Simulation summary

KAgBr2 in P4/mmm, 1 + 1 superlattice / WC / formation enthalpy: -1.0 eV atom⁻¹
LaPdGa2Si in Imm2 / r2SCAN meta-GGA / formation enthalpy: -0.8 eV atom⁻¹
Au4In4BiSb in P-3m1, 2 + 2 superlattice / rMS-RPBEl (remark: doubtful: it includes the strain energy of another functional's geometry) / formation enthalpy: -0.1 eV atom⁻¹
BaSrCu2Si4 in C2/m, 2 + 2 superlattice / HSE06 hybrid DFT / formation enthalpy: -0.3 eV atom⁻¹
Rb2SrCaAsP in Pmm2, 1 + 1 superlattice / SCAN / formation enthalpy: -0.9 eV atom⁻¹
Sc3C in R-3m / RPA@r²SCAN (remark: doubtful: it includes the strain energy of another functional's geometry) / formation enthalpy: -0.3 eV atom⁻¹
Ta2Co in I4/mcm / DFT-LDA (remark: doubtful: it includes the strain energy of another functional's geometry) / formation enthalpy: -0.3 eV atom⁻¹
Hf4IrNi2Zn in R-3m / MACE-MPA-0 (machine-learned potential) / formation enthalpy: -0.5 eV atom⁻¹